Calculated properties

the Bethe-Salpeter equation for an X-ray absorption spectrum (on r2SCAN's bands) predicts that trifluorosulfonium tetrafluoroborate ((SF₃)(BF₄)) in P6₃mc has a σ_abs at the first S K-edge XAS peak (BSE) of 1.47 Mb.